Computed values

1. ThCBr (#12): r2SCAN+rVV10 spin polarization of the current (negative for minority spin) 0.0 %, rms group velocity of electrons at the Fermi energy 4.46 10⁵ m/s, smallest unscreened plasma frequency for any polarisation direction 0.18 eV, resistivity–mean free path product 26.3 10⁻¹⁶ Ω m², ρλ along the best axis 14.4 10⁻¹⁶ Ω m², highest Drude plasma frequency along any direction 3.91 eV
2. Zr2SnSb3 (#26): r2SCAN+rVV10 spin polarization of the current (negative for minority spin) 0.0 %, rms group velocity of electrons at the Fermi energy 4.89 10⁵ m/s, smallest unscreened plasma frequency for any polarisation direction 1.01 eV, resistivity–mean free path product 34.3 10⁻¹⁶ Ω m², ρλ along the best axis 22.1 10⁻¹⁶ Ω m², resistivity–mean free path product along the least favorable axis 182.8 10⁻¹⁶ Ω m²
3. Pd3S (Cmcm): r2SCAN+rVV10 spin polarization of the current (negative for minority spin) 0.0 %, rms group velocity of electrons at the Fermi energy 4.31 10⁵ m/s, smallest unscreened plasma frequency for any polarisation direction 2.02 eV, resistivity–mean free path product 31.5 10⁻¹⁶ Ω m², ρλ along the best axis 19.6 10⁻¹⁶ Ω m², resistivity–mean free path product along the least favorable axis 49.9 10⁻¹⁶ Ω m²
4. Ni3Ti-type HfPt3: r2SCAN spin polarization of the current (negative for minority spin) 0.0 %, smallest unscreened plasma frequency for any polarisation direction 1.86 eV, highest Drude plasma frequency along any direction 2.43 eV, resistivity–mean free path product 70.7 10⁻¹⁶ Ω m², ρλ along the best axis 47.2 10⁻¹⁶ Ω m², resistivity–mean free path product along the least favorable axis 94.0 10⁻¹⁶ Ω m²
5. SrPr4Pt5 (#63): r2SCAN spin polarization of the current (negative for minority spin) 0.0 %, difference between the maximum and minimum plasma frequencies 3.09 eV
6. LaPdSnH2 (#194): r2SCAN+rVV10 spin polarization of the current (negative for minority spin) 0.0 %, rms group velocity of electrons at the Fermi energy 6.41 10⁵ m/s, smallest unscreened plasma frequency for any polarisation direction 3.60 eV, resistivity–mean free path product 18.0 10⁻¹⁶ Ω m², ρλ along the best axis 12.4 10⁻¹⁶ Ω m², resistivity–mean free path product along the least favorable axis 23.3 10⁻¹⁶ Ω m²
7. AcIrB (#64): r2SCAN spin polarization of the current (negative for minority spin) 0.0 %, smallest unscreened plasma frequency for any polarisation direction 1.89 eV, highest Drude plasma frequency along any direction 2.34 eV, resistivity–mean free path product 38.4 10⁻¹⁶ Ω m², ρλ along the best axis 30.5 10⁻¹⁶ Ω m², resistivity–mean free path product along the least favorable axis 46.6 10⁻¹⁶ Ω m²
8. PrRh2IrB2 (P6222): r2SCAN+rVV10 spin polarization of the current (negative for minority spin) 0.0 %, rms group velocity of electrons at the Fermi energy 5.03 10⁵ m/s, smallest unscreened plasma frequency for any polarisation direction 2.91 eV, resistivity–mean free path product 12.3 10⁻¹⁶ Ω m², ρλ along the best axis 5.9 10⁻¹⁶ Ω m², resistivity–mean free path product along the least favorable axis 27.7 10⁻¹⁶ Ω m²
9. Sr3InGeN2 (#11): r2SCAN+rVV10 spin polarization of the current (negative for minority spin) 0.0 %, rms group velocity of electrons at the Fermi energy 4.52 10⁵ m/s, smallest unscreened plasma frequency for any polarisation direction 0.52 eV, resistivity–mean free path product 38.0 10⁻¹⁶ Ω m², ρλ along the best axis 13.7 10⁻¹⁶ Ω m², resistivity–mean free path product along the least favorable axis 487.1 10⁻¹⁶ Ω m²
10. V2ZnGa4 (P4/mbm): r2SCAN+rVV10 spin polarization of the current (negative for minority spin) 0.0 %, rms group velocity of electrons at the Fermi energy 2.95 10⁵ m/s, smallest unscreened plasma frequency for any polarisation direction 1.44 eV, resistivity–mean free path product 68.9 10⁻¹⁶ Ω m², ρλ along the best axis 58.3 10⁻¹⁶ Ω m², resistivity–mean free path product along the least favorable axis 75.9 10⁻¹⁶ Ω m²
11. SrNi2Si (#59): r2SCAN+rVV10 spin polarization of the current (negative for minority spin) 0.0 %, rms group velocity of electrons at the Fermi energy 5.84 10⁵ m/s, smallest unscreened plasma frequency for any polarisation direction 1.10 eV, resistivity–mean free path product 18.6 10⁻¹⁶ Ω m², ρλ along the best axis 12.2 10⁻¹⁶ Ω m², resistivity–mean free path product along the least favorable axis 156.5 10⁻¹⁶ Ω m²
12. cubic perovskite SrNbO3: r2SCAN spin polarization of the current (negative for minority spin) 0.0 %, smallest unscreened plasma frequency for any polarisation direction 4.83 eV, highest Drude plasma frequency along any direction 4.83 eV, resistivity–mean free path product 14.7 10⁻¹⁶ Ω m², ρλ along the best axis 14.7 10⁻¹⁶ Ω m², resistivity–mean free path product along the least favorable axis 14.7 10⁻¹⁶ Ω m²